Computed values

Formula; Space group; System; Theory; Remark; Result
B4Co2Mo; #71; relaxed using the r2SCAN functional, a the shortest axis and c the longest; LAK + Boltzmann transport with a constant mean free path; not checked against measurements; "transverse orbital magnetoresistance Δρ/ρ (averaged over three axes, with field times mean free path at 100 T nm) 0.75 %; transverse orbital magnetoresistance Δρ/ρ (averaged over three axes, with field times mean free path at 1000 T nm) 25 %; longitudinal orbital magnetoresistance Δρ/ρ (averaged over three axes, with field times mean free path at 100 T nm) 0.32 %; longitudinal orbital magnetoresistance Δρ/ρ (averaged over three axes, with field times mean free path at 1000 T nm) 11 %"
low-cristobalite SiO2(101) (single-silanol coverage: 4.9 nm⁻²); -; band of the O-H stretch of weakly hydrogen-bonded OH bonded to Si (one mode per cell) at the reacting site before the step O-H* + SiH3(NiPr2) → O-SiH3* + HNiPr2, 1.6 nm² surface cell; rev-vdW-DF2; -; mean length of the stretching bonds 0.981 Å
bare Rh(111); -; "surface Rh atom (bonded to 9 Rh, and to N of the adsorbate; 0.1 Å above the adsorbate-free surface's top heavy atom; one of 3 alike) beside adsorbed atomic N, coverage 1.01 per nm²"; r²SCAN ΔSCF on r²SCAN+rVV10 geometries; -; "core-level Rh 3d5/2 binding energy (from the Fermi level, calibrated to one measured line) 307.30 eV; core-level Rh 3d5/2 binding-energy shift (relative to the substrate's own line) 0.08 eV; initial-state part of the Rh 3d5/2 shift (relative to the substrate's own line) -0.08 eV; final-state (screening) part of the Rh 3d5/2 shift (relative to the substrate's own line) 0.16 eV"
pristine Cu(111); -; I atom (bonded to 3 Cu of the surface) of adsorbed atomic I, adsorbed at a surface density of 1.14 × 10¹⁴ per cm²; r²SCAN on r²SCAN+rVV10 geometries; -; "Bader charge of I (ground state) -0.30 e; Bader charge of I (with the core hole, counting its charge) 0.05 e; adsorbate's gain of Bader electrons with the core hole (which overstates the charge transfer) 0.65"
the gas-phase abstraction Ru(dmpd)2 + H → Ru(CH3C(CH2)CHC(CH2)CH2)(dmpd) + H2; -; dmpd: 2,4-dimethylpentadienyl; ωB97M-V//ωB97X-D3(BJ); -; "Eckart tunneling factor at the highest transition state (100 °C) 4; Eckart tunneling factor at the highest transition state (200 °C) 2.3; Eckart tunneling factor at the highest transition state (300 °C) 1.7; Eckart tunneling factor at the highest transition state (400 °C) 1.5"
zinc-blende aluminium phosphide; -; germanium-on-aluminum substitution, defect charge of +1; DFT (r2SCAN); -; "distance from Ge to P (the 4 nearest P) 2.36 Å; stretching force constant between Ge and P (the 4 nearest P) 6.8 eV/Å²"
cubic La2O3; Ia-3; interstitial H, with the pure elements as reservoirs; rev-vdW-DF2 with HSE06 band edges; "a lower state may be missing; not checked against measurements"; "formation energy with Fermi level in mid gap -0.01 eV; most stable charge with Fermi level in mid gap 1 e"
an extra H atom in amorphous Ru50Ta50; -; mean over cells, no tunneling; PBEsol + harmonic transition-state theory on rescaled r²SCAN geometries and vibrations; "the same calculation in r2SCAN missed its lab check on diffusion barriers; for H in metallic glasses such barriers are mostly above the measured ones; a learned potential made the glass; may be off by several orders of magnitude"; "log10 of the diffusivity in m²/s (25 °C) -16.0; log10 of the diffusivity in m²/s (100 °C) -14.1; log10 of the diffusivity in m²/s (400 °C) -10.6"
beta-silicon nitride; -; titanium interstitial defect, spin state with total moment 2 μB for defect charge 0 and 1 μB for defect charge -1, metastable form of the defect at charge 0; hybrid DFT (HSE06); one charge is never the lowest (negative U); "transition level above valence band (0/-1) 3.67 eV; transition level below conduction band (0/-1) 2.10 eV"
Ge (Fd-3m) doped with 0.781 at.% substitutional In (3.4×10²⁰ cm⁻³); -; non-SOC calculation, ordered array of neutral impurities, host at its undoped r2SCAN lattice constants, conduction band edge defined at L; TASK on r²SCAN geometries; the same calculation in HSE06 missed its lab check; "rise of the absorption edge (undoped host with as many holes in jellium) 0.454 eV; optical effective mass (undoped host with as many holes in jellium) 0.250 m_e; unscreened plasma energy (undoped host with as many holes in jellium) 1.37 eV"
gas-phase reaction HiPr-amd → CH3CH(CH3)NC(CH3)NC(CH3)CH3 + H2; -; HiPr-amd: N,N'-diisopropylacetamidine; ωB97M-V//PBE0-D3(BJ); this method missed its lab check on main-group barriers; activation enthalpy at 298 K (one step) 229.0 kJ/mol
Al2O3 on GaN(0001); -; "O atom (bonded to 2 Al at 1.80 to 1.81 Å and 1 Ga at 2.05 Å; 1.5 Å from the defect's centre; 0.8 Å into the amorphous Al2O3 from the interface at the Ga face (0001) of GaN) at an O vacancy (charge +2; 0.8 Å into the amorphous Al2O3 from the interface at the Ga face (0001) of GaN) in a stack"; PBEsol ΔSCF on HSE06 geometries; "atoms' shifts narrowly missed their lab check; one small model of the interface; the glass has partly ordered; includes a wider rearrangement of the stack"; "core-level O 1s binding-energy shift (relative to the same atom without the defect) 1.59 eV; initial-state part of the O 1s shift (relative to the same atom without the defect) 1.81 eV; final-state (screening) part of the O 1s shift (relative to the same atom without the defect) -0.22 eV"
HfO2 in the monoclinic P21/c phase; -; polar-phase (111) in-plane lattice, ε∥ = +1%, this phase in its lowest-energy epitaxial orientation; HSE06 on r²SCAN+rVV10 geometries; not checked against measurements; "highest filled level relative to the polar Pca21 film's (aligned at the anions) -0.18 eV; lowest empty level relative to the polar Pca21 film's (aligned at the anions) -0.35 eV"
first intermediate in the aqueous cleavage of the Si-Si bond of SiH(SiH3)2-SiH3 (a cluster model of silicon) by water (helped by F⁻); -; "3 further explicit waters, etchant at 1 mol/L, associative path; at this point: adduct"; ωB97M-V/SMD//B3LYP-D4; -; "Si-Si Wiberg bond order (bond to the leaving group) 0.96; intrinsic atomic orbital charge on the central Si 0.38 e; intrinsic atomic orbital charge on the leaving Si 0.33 e; Si-O Wiberg bond order (new bond) 0.38"
bare Ru(0001); -; ordered monolayer of the alcohol C4H10O (R-OH → RO* + ½ H2, R = butyl), 5.29 molecules per nm², 1 per cell; r²SCAN+rVV10 on rev-vdW-DF2 geometries; "this kind of calculation missed its lab check; such changes were mostly too negative"; change in work function on coating -2.16 eV
bare TiN(100); -; "reaction MoCl5 → MoCl4* + Cl* at a full inhibitor layer of acetic acid (bound by AcOH → C2H3O2* + ½ H2; 5.6 per nm²), 1.78 nm² cell"; optB88-vdW//r²SCAN+rVV10; "not checked against measurements; a product has no bond to the surface, and might desorb; its electronic state is in doubt"; reaction energy (from the separated reactants to the adsorbed products) 0.16 eV